{"formula": "tantalum iron arsenide (TaFeAs)", "sg": "F-43m", "case": "temperature: 300", "xc": "r2SCAN meta-GGA", "lattice thermal conductivity κ_L in the c direction at 300 K from the phonon BTE with the r2SCAN functional [W/mK]": 28.19}
{"formula": "RuP4 (ruthenium tetraphosphide)", "sg": "C2/c", "case": "temperature: 300", "xc": "r2SCAN meta-GGA", "lattice thermal conductivity κ_L in the c direction at 300 K from the phonon BTE with the r2SCAN functional [W/mK]": 16.95}
{"formula": "beryllium tungsten nitride (BeWN2)", "sg": "R3m", "case": "temperature: 300", "xc": "r2SCAN meta-GGA", "lattice thermal conductivity κ_L in the c direction at 300 K from the phonon BTE with the r2SCAN functional [W/mK]": 39.84}
{"formula": "GaAlP2", "sg": "I-42d", "case": "temperature: 300, grain: 20", "xc": "r2SCAN meta-GGA", "lattice thermal conductivity κ_L in the c direction at 300 K from the phonon BTE with the r2SCAN functional [W/mK]": 46.58}
{"formula": "Zn2BeGeP2Se2", "sg": "P-4m2", "case": "temperature: 300", "xc": "r2SCAN meta-GGA", "lattice thermal conductivity κ_L in the c direction at 300 K from the phonon BTE with the r2SCAN functional [W/mK]": 18.87}
{"formula": "HgS (mercuric sulfide)", "sg": "Pnma", "case": "temperature: 300", "xc": "r²SCAN+rVV10", "lattice thermal conductivity κ_L in the c direction at 300 K from the phonon BTE with the r2SCAN functional [W/mK]": 0.91}
{"formula": "magnesium platinum oxide (MgPt3O6)", "sg": "Cmmm", "case": "temperature: 300", "xc": "r2SCAN meta-GGA", "lattice thermal conductivity κ_L in the c direction at 300 K from the phonon BTE with the r2SCAN functional [W/mK]": 39.55}
{"formula": "potassium sodium gallium antimonide (KNaGa2Sb8)", "sg": "Pmn21", "case": "temperature: 300", "xc": "r²SCAN+rVV10", "lattice thermal conductivity κ_L in the c direction at 300 K from the phonon BTE with the r2SCAN functional [W/mK]": 0.38}
{"formula": "CuCo4Nb3Ti2Ge4Si", "sg": "I-4m2", "case": "temperature: 300", "xc": "r2SCAN meta-GGA", "lattice thermal conductivity κ_L in the c direction at 300 K from the phonon BTE with the r2SCAN functional [W/mK]": 11.87}
{"formula": "tetragonal lead(II) tellurite", "case": "temperature: 300", "xc": "r2SCAN meta-GGA", "lattice thermal conductivity κ_L in the c direction at 300 K from the phonon BTE with the r2SCAN functional [W/mK]": 0.69}
{"formula": "lanthanum platinum oxide (La2Pt2O7)", "sg": "Fd-3m", "case": "temperature: 300", "xc": "r2SCAN meta-GGA", "lattice thermal conductivity κ_L in the c direction at 300 K from the phonon BTE with the r2SCAN functional [W/mK]": 12.39}
{"formula": "Zn3BeS4", "sg": "P-43m", "case": "temperature: 300", "xc": "r2SCAN meta-GGA", "lattice thermal conductivity κ_L in the c direction at 300 K from the phonon BTE with the r2SCAN functional [W/mK]": 17.96}